Within r2SCAN meta-GGA, monoclinic TiNb$_{2}$C$_{2}$ (C2/c) is found to have an ε″ (interband, 0.5 eV) of 55, an ε″ (interband, 0.75 eV) of 30, an ε″ (interband, 1 eV) of 25, an ε″ (interband, 1.25 eV) of 26, an ε″ (interband, 1.5 eV) of 28 and an ε″ (interband, 2 eV) of 20. Within r2SCAN meta-GGA, Fe3Co5 (Cmmm) is found to have an ε″ (interband, 0.5 eV) of 28, an ε″ (interband, 0.75 eV) of 13, an ε″ (interband, 1 eV) of 11, an ε″ (interband, 1.25 eV) of 10, an ε″ (interband, 1.5 eV) of 14 and an ε″ (interband, 2 eV) of 17. hexagonal Mg$_{6}$PdIn$_{2}$ (P$\bar{6}$2m) was studied in r2SCAN meta-GGA, where its ε″ (interband, 0.5 eV) equals 111, its ε″ (interband, 0.75 eV) equals 84, its ε″ (interband, 1 eV) equals 53, its ε″ (interband, 1.25 eV) equals 29, its ε″ (interband, 1.5 eV) equals 39 and its ε″ (interband, 2 eV) equals 20. Within r2SCAN meta-GGA, rhombohedral LaCuAl$_{4}$Ge$_{2}$ (R$\bar{3}$m) is found to have an ε″ (interband, 3 eV) of 17 and an ε″ (interband, 5 eV) of 8.1. Within r2SCAN meta-GGA, L12 LaPd$_{3}$ is found to have an ε″ (interband, 3 eV) of 19 and an ε″ (interband, 5 eV) of 13. Within r2SCAN meta-GGA, monoclinic Ca$_{2}$CuGa$_{3}$ (Cm) is found to have an ε″ (interband, 3 eV) of 12 and an ε″ (interband, 5 eV) of 5.3. Within r2SCAN meta-GGA, hexagonal Zr$_{2}$As (P$\bar{6}$2m) is found to have an ε″ (interband, 3 eV) of 9.7 and an ε″ (interband, 5 eV) of 8.2. tetragonal Ba$_{2}$Pt$_{4}$ZnGa$_{3}$ (P$\bar{4}$m2) was studied in r2SCAN meta-GGA, where its ε″ (interband, 0.5 eV) equals 51, its ε″ (interband, 0.75 eV) equals 47, its ε″ (interband, 1 eV) equals 34, its ε″ (interband, 1.25 eV) equals 24, its ε″ (interband, 1.5 eV) equals 17 and its ε″ (interband, 2 eV) equals 15. Within r2SCAN meta-GGA, WCrCo2 (P4/mmm) is found to have an ε″ (interband, 0.5 eV) of 48, an ε″ (interband, 0.75 eV) of 54, an ε″ (interband, 1 eV) of 49, an ε″ (interband, 1.25 eV) of 53, an ε″ (interband, 1.5 eV) of 48 and an ε″ (interband, 2 eV) of 40. orthorhombic La$_{2}$YRu (Cmcm) was studied in r2SCAN meta-GGA, where its ε″ (interband, 3 eV) equals 16 and its ε″ (interband, 5 eV) equals 4.5. tetragonal V$_{8}$Mn (I4/mmm) was studied in r2SCAN meta-GGA, where its ε″ (interband, 3 eV) equals 23 and its ε″ (interband, 5 eV) equals 8.5. Within r2SCAN meta-GGA, orthorhombic YCoAl$_{3}$ (Pnma) is found to have an ε″ (interband, 3 eV) of 15 and an ε″ (interband, 5 eV) of 9.4.